Simulation summary

When CoPtNi2 (space group I-4m2, no. 119) is calculated with GGA-PBEsol, the near-Fermi-level density of states (DOS, window half-width ≈ 0.2 eV) is 1.241 states/eV per atom, the average v_F is 2.694 10⁵ m/s, the spin polarisation of the electronic states near the Fermi level is -63.82 %, the G_VRH is 110.0 GPa, the E_VRH is 286.5 GPa and the elastic stiffness constant C11 is 328.5 GPa. We ran GGA-PBEsol on Ti4TaRu (space group C2/m, no. 12) and found that its near-Fermi-level density of states (DOS, window half-width ≈ 0.2 eV) is 1.215 states/eV per atom.